Simulation summary

| Crystal | Theory | Result |
|---|---|---|
| film of Al(111) [Fm-3m] on Nb<sub>5</sub>Ge<sub>3</sub>(101) [I4/mcm] | r2SCAN+rVV10 | interface separation energy 3.02 J/m2; shortest interatomic distance across the interface 2.58 angstrom; contact potential 0.480 eV |
| film of ZnS(100) [F-43m] on Sr<sub>2</sub>Ge(001) [Pnma] | r2SCAN+rVV10 | interface separation energy 1.48 J/m2; shortest interatomic distance across the interface 2.36 angstrom; interfacial dipole 1.82 eV |
| film of ZnS(110) [F-43m] on TeO<sub>3</sub>(01-12) [R-3c] | r2SCAN+rVV10 | interface separation energy 1.18 J/m2; shortest interatomic distance across the interface 1.90 angstrom; interfacial dipole -2.34 eV |
| I4/mcm SrS2(001) on R-3m BaNiF6(11-20) | r2SCAN+rVV10 | interface separation energy 1.64 J/m2; shortest interatomic distance across the interface 2.22 angstrom; interfacial dipole -0.729 eV |